Crystal & Symmetry & Method & Magnetic moment [μB/atom] \\
\hline
HfCoAs$_2$ & P$\bar{3}$m1 & r2SCAN & 0.28 \\
Ba2N2(CN2) & C2/m & r2SCAN & 0.00 \\
Sn2(BF4)F3 & P1 & r²SCAN+rVV10 & 0.00 \\
AgBaYTe$_3$ & Cmcm & PBE & 0.00 \\